{"formula": "Ta5W4Al", "sg": "P4/mmm, tetragonal", "case": "(110) surface, 4.6 Å film", "xc": "EAM (force field)", "surface energy [J/m2]": 1.99}
{"formula": "FeCo5", "sg": "P-3m1, trigonal", "case": "(10-10) surface, 13.6 Å film", "xc": "HSE12s", "remark": "doubtful: it includes the strain energy of another functional's geometry", "surface energy [J/m2]": 4.90}
{"formula": "Ag7Al3", "sg": "Pmm2, orthorhombic", "case": "(110) surface, 4.7 Å film", "xc": "PBEsol", "surface energy [J/m2]": 0.89}
{"formula": "Ag4Si", "sg": "P-421c", "case": "(001) surface, 8.6 Å film", "xc": "SCC-DFTB (tight binding)", "surface energy [J/m2]": 0.99}